At the r²SCAN level, Ti2MnFeRuCu in P4/nmm shows a largest atomic moment of 3.68 μB, a magnetisation of 0.05 T, a size of the spin polarisation at Fermi level of 4 % and a lead of parallel spins over the best other order of -150 meV per magnetic atom.

According to r²SCAN, Cr₄S₅ in Cmcm has a largest atomic moment of 3.40 μB, a magnetisation of 1.08 T, a size of the spin polarisation at Fermi level of 97 % and a lead of parallel spins over the best other order of 16 meV per magnetic atom.

At the r2SCAN+rVV10 level, Ag₃ZrNbS₅ in Cm (remark: the magnetic order is undecided) shows a largest atomic moment of 0.12 μB, a magnetisation of 0.00 T, a size of the spin polarisation at Fermi level of 0.00 % and a lead of parallel spins over the best other order of -3 meV per magnetic atom.

At the r2SCAN+U level, Li₃MgNiCrMo₂O₈ in C222 shows a largest atomic moment of 2.51 μB, a magnetisation of 0.00 T and a lead of parallel spins over the best other order of -85 meV per magnetic atom.

According to r²SCAN, CoMnO₂ in Pmn2₁ has a largest atomic moment of 3.83 μB, a magnetisation of 0.00 T and a lead of parallel spins over the best other order of -162 meV per magnetic atom.

According to r²SCAN, CuNiF₈ in Imm2 has a largest atomic moment of 0.80 μB, a magnetisation of 0.00 T and a lead of parallel spins over the best other order of -4 meV per magnetic atom.

According to r²SCAN, Fe₂Pt₅Al in Cmmm has a largest atomic moment of 3.44 μB, a magnetisation of 0.00 T, a size of the spin polarisation at Fermi level of 0.00 % and a lead of parallel spins over the best other order of -125 meV per magnetic atom.

At the r²SCAN level, Sr2MoOS3 in P1 shows a largest atomic moment of 0.82 μB, a magnetisation of 0.00 T and a lead of parallel spins over the best other order of -285 meV per magnetic atom.

At the r²SCAN level, Mn₂Ni₄Al₃ in I4/mmm shows a largest atomic moment of 3.74 μB, a magnetisation of 0.00 T, a size of the spin polarisation at Fermi level of 0.00 % and a lead of parallel spins over the best other order of -106 meV per magnetic atom.

According to r2SCAN+U, LiAlMo₄O₈ in F4̄3m has a largest atomic moment of 1.64 μB, a magnetisation of 0.00 T and a lead of parallel spins over the best other order of -308 meV per magnetic atom.

According to r²SCAN, VCr₃Ni₃ in P2₁/m (remark: the magnetic order is undecided) has a largest atomic moment of 2.60 μB, a magnetisation of 0.16 T and a size of the spin polarisation at Fermi level of 14 %.

At the r2SCAN+U level, ZnFe₄SiO₈ in Imm2 shows a largest atomic moment of 3.87 μB, a magnetisation of 0.00 T and a lead of parallel spins over the best other order of -12 meV per magnetic atom.

According to r²SCAN, Ag3SnF8 in C222 (remark: the magnetic order is undecided) has a largest atomic moment of 0.31 μB, a magnetisation of 0.05 T, a size of the spin polarisation at Fermi level of 96 % and a lead of parallel spins over the best other order of 2 meV per magnetic atom.

According to r²SCAN, CsMn₈GaGeSe₄ in P4/mmm has a largest atomic moment of 4.03 μB, a magnetisation of 0.00 T and a lead of parallel spins over the best other order of -325 meV per magnetic atom.

According to r²SCAN, BaMoAgP₃ in P2₁/m has a largest atomic moment of 0.92 μB, a magnetisation of 0.00 T and a lead of parallel spins over the best other order of -44 meV per magnetic atom.

At the r²SCAN level, HfFeZn₂ in P3m1 (remark: the magnetic order is undecided) shows a largest atomic moment of 2.35 μB, a magnetisation of 0.28 T, a size of the spin polarisation at Fermi level of 14 % and a lead of parallel spins over the best other order of 1 meV per magnetic atom.

At the r²SCAN level, SrCuZnF7 in C2/c shows a largest atomic moment of 1.20 μB and a magnetisation of 0.19 T.

At the r2SCAN+rVV10 level, CoAu₂Te₅ in P1̄ (remark: the magnetic order is undecided) shows a largest atomic moment of 0.14 μB, a magnetisation of 0.00 T, a size of the spin polarisation at Fermi level of 14 % and a lead of parallel spins over the best other order of 0.0 meV per magnetic atom.

At the r2SCAN+U level, YWO₄ in P2₁/m shows a largest atomic moment of 0.34 μB, a magnetisation of 0.00 T and a lead of parallel spins over the best other order of -39 meV per magnetic atom.

According to r2SCAN+U+rVV10, Bi₂Co₂O₅ in Iba2 has a largest atomic moment of 2.44 μB, a magnetisation of 0.00 T and a lead of parallel spins over the best other order of -50 meV per magnetic atom.

According to r2SCANh, NiCoO₃ in R3 has a largest atomic moment of 1.56 μB, a magnetisation of 0.27 T and a lead of parallel spins over the best other order of 11 meV per magnetic atom.

At the r²SCAN level, FeGa₃N₄ in P3m1 shows a largest atomic moment of 3.37 μB, a magnetisation of 0.00 T and a lead of parallel spins over the best other order of -511 meV per magnetic atom.

According to r2SCAN+rVV10, Bi₂Cr₄V₃Te₆ in P3̄m1 (remark: the magnetic order is undecided) has a largest atomic moment of 3.47 μB, a magnetisation of 0.15 T, a size of the spin polarisation at Fermi level of 49 % and a lead of parallel spins over the best other order of -2 meV per magnetic atom.

According to r²SCAN, Mg₂Fe₂Tc₂O₉ in P3̄c1 has a largest atomic moment of 3.73 μB, a magnetisation of 0.00 T and a lead of parallel spins over the best other order of -322 meV per magnetic atom.

According to r²SCAN, Fe3Ni17Ge4 in P-62m has a largest atomic moment of 3.02 μB, a magnetisation of 0.68 T, a size of the spin polarisation at Fermi level of 52 % and a lead of parallel spins over the best other order of 12 meV per magnetic atom.

According to r²SCAN, Mn₄RuIr₂Ga in I4̄m2 has a largest atomic moment of 3.64 μB, a magnetisation of 0.00 T, a size of the spin polarisation at Fermi level of 0.00 % and a lead of parallel spins over the best other order of -216 meV per magnetic atom.

At the r²SCAN level, TiCu₃Au₂ in I4/mmm shows a largest atomic moment of 0.70 μB, a magnetisation of 0.00 T, a size of the spin polarisation at Fermi level of 0.00 % and a lead of parallel spins over the best other order of -12 meV per magnetic atom.

According to r²SCAN, ZrCo₃Ga₂ in P3̄m1 has a largest atomic moment of 1.21 μB, a magnetisation of 0.00 T, a size of the spin polarisation at Fermi level of 0.00 % and a lead of parallel spins over the best other order of -41 meV per magnetic atom.

According to r²SCAN, Li₅MgNi₂ScIrO₁₀ in C2 has a largest atomic moment of 1.47 μB, a magnetisation of 0.00 T and a lead of parallel spins over the best other order of -102 meV per magnetic atom.

According to r2SCANh, CaFe8In4V2O24 in P-3m1 has a largest atomic moment of 3.83 μB, a magnetisation of 0.00 T and a lead of parallel spins over the best other order of -209 meV per magnetic atom.

According to r²SCAN, ZrV₂O₅ in Cmcm has a largest atomic moment of 1.46 μB, a magnetisation of 0.00 T and a lead of parallel spins over the best other order of -11 meV per magnetic atom.

According to r²SCAN, NdRu₂O₅ in Pnma (remark: 4f moments left out) has a largest atomic moment of 0.83 μB, a magnetisation of 0.00 T, a size of the spin polarisation at Fermi level of 0.00 % and a lead of parallel spins over the best other order of -11 meV per magnetic atom.